Simulation summary

compound  symmetry  system  experiment  theory  remark  result
Pb2CaB2Se6  C2/m  -  -  PBEsol  -  hole mass (harmonic mean over directions) 0.703 m_e
HfScIr$_2$  P4$_2$/mmc, tetragonal  -  -  PBEsol  -  volume 17 Å³ per atom
Sc$_6$In$_2$N  Fm-3m, cubic  +3% biaxial strain in the (111) plane, other dimensions held  -  r²SCAN-L  -  density of states within about 0.2 eV of the Fermi level 1.063 states/eV per atom; energy relative to the unstrained cell 19.34 meV/atom; mean in-plane stress, positive in tension 5.233 GPa
PtLi8  I4/mmm  -  -  r²SCAN  -  density of states within about 0.2 eV of the Fermi level 0.370 states/eV per atom
Pt$_6$GaGe  I-42m, tetragonal  -  -  r²SCAN  -  lattice constant a 5.515 Å; lattice constant c 7.952 Å; density 18.03 g/cm³; mean distance to the nearest neighbour 2.564 Å; shortest distance from Ge to its first shell of neighbours 2.491 Å; longest distance from Ge to its first shell of neighbours 3.104 Å
GaSCl  Amm2, orthorhombic  -  -  LDA  -  theoretical band gap 2.4 eV
Cd$_2$Be$_4$Se$_3$Te$_3$  P3m1, trigonal  +1.6% biaxial strain in the (0001) plane  -  HSE06  -  theoretical band gap 1.4 eV
4H-SiC  -  +4.5% shear strain between [1-100] and [11-20]  unstrained SiC (cubic, F-43m): smallest direct gap = 6.0 eV (300 K)  BLYP  -  theoretical smallest direct gap 3.463 eV
CdMg5Te6  P3m1  -  -  PET-OMat-S (machine-learned potential)  -  elastic constant C44 7.70 GPa; Poisson's ratio (Hill average) 0.366; longitudinal speed of sound in a polycrystal 3.329 km/s; transverse speed of sound in a polycrystal 1.531 km/s; elastic Debye temperature 157.2 K
Mg2Pt9Ni  P4/mmm  -  -  r²SCAN  -  lattice constant a 3.894 Å; lattice constant c 11.72 Å; density 17.40 g/cm³; mean distance to the nearest neighbour 2.736 Å
Sr$_2$NiPdTe$_4$  C2/m, monoclinic  -  -  PBEsol  -  formation energy -0.8 eV per atom
NbV$_5$  P-3m1, trigonal  -  -  rSCAN  -  density of states within about 0.2 eV of the Fermi level 1.553 states/eV per atom
SnMo$_3$S$_2$Te$_6$  P3m1, trigonal  -  -  r²SCAN+rVV10  -  density of states within about 0.4 eV of the Fermi level 0.240 states/eV per atom
Fe$_5$Pt$_4$Co  Pmmm, orthorhombic  -  -  MACE-MPA-0 (machine-learned potential)  -  shear modulus (Hill average) 75.31 GPa; Young's modulus (Hill average) 200.5 GPa; Poisson's ratio (Hill average) 0.331; longitudinal speed of sound in a polycrystal 4.670 km/s; transverse speed of sound in a polycrystal 2.347 km/s; elastic Debye temperature 328.4 K
Ag$_3$Cl$_5$  C2/m, monoclinic  +2% uniaxial strain along [010]  -  HSE06  -  density of states within about 0.2 eV of the Fermi level 0.172 states/eV per atom
FeBr$_4$  I-42m, tetragonal  -  -  HSE06+D3(BJ)  -  net magnetic moment 0.8 μB per atom
W$_2$N  P-31m, trigonal  -  -  LDA+SOC  -  theoretical band gap 0.0 eV
TaNb$_6$WC$_4$  P3m1, trigonal  -0.5% biaxial strain in the (0001) plane  -  r²SCAN  -  theoretical band gap 0.0 eV
Sc$_6$Sn$_2$C  P-3m1, trigonal  -  -  SevenNet-0 (machine-learned potential)  -  lowest optical phonon at the zone centre (negative if imaginary) 62.49 cm⁻¹
Y2MnZrS6  R3  +1.6% biaxial strain in the (10-10) plane  -  TM  -  net magnetic moment 0.5 μB per atom
CoCu$_4$Ag$_4$  I4/mmm, tetragonal  -  -  PET-OMat-S (machine-learned potential)  not the ground state  volume 14 Å³ per atom
Mn$_3$CoSn$_4$  P4/mmm, tetragonal  -  -  SOGGA  -  density of states within about 0.2 eV of the Fermi level 0.735 states/eV per atom; spin polarisation near the Fermi level -26.96 %; largest spin moment on one atom 2.974 μB; magnetocrystalline anisotropy (positive for an easy axis) -0.029 meV/atom; magnetocrystalline anisotropy per volume (positive for an easy axis) -0.284 MJ/m³; orbital moment of the most magnetic element 0.040 μB
LaErLi2Si2  P-3m1  -  -  HSE06  -  theoretical band gap 0.0 eV
Cu$_3$S$_2$Se  R3m, rhombohedral  -  -  N12  without LO-TO splitting  highest zone-center phonon frequency 325 cm⁻¹
TaMoCN  P3m1, trigonal  P3m1 order with 19% unlike pairs  -  PET-MAD-S 1.6 (machine-learned potential)  -  elastic Debye temperature 571.2 K
Ba$_5$Bi$_2$O$_2$  P4/mmm, tetragonal  -  -  MS-B86bl  -  volume 35 Å³ per atom
LiInGeS$_4$  I-4, tetragonal  -  -  GAM  doubtful  hole mass (harmonic mean over directions) 1.375 m_e
Mg$_2$Sc$_3$GaO$_8$  R-3m, rhombohedral  -  -  r²SCAN  -  mean electron effective mass 0.41 electron masses
Co  Fm-3m  spins up-up-down-down  -  r²SCAN  doubtful  energy relative to the parallel start 433.1 meV per Co atom
BaNa$_2$GeSSe$_3$  Cm, monoclinic  +1% biaxial strain in the (001) plane  -  HSE06  -  lattice constant a 8.150 Å; lattice constant b 10.90 Å; lattice constant c 6.424 Å; density 3.921 g/cm³; mean distance to the nearest neighbour 2.538 Å; shortest distance from Se to its first shell of neighbours 2.356 Å
HgZnSSe  P6$_3$mc, hexagonal  -  -  PBEsol  -  elastic constant C33 108.8 GPa; elastic constant C44 18.58 GPa; Poisson's ratio (Hill average) 0.349; longitudinal speed of sound in a polycrystal 3.706 km/s; transverse speed of sound in a polycrystal 1.786 km/s; elastic Debye temperature 207.6 K
MgSc$_2$SiO$_6$  P-6m2, hexagonal  -  -  optPBE-vdW  -  mean electron effective mass 0.64 electron masses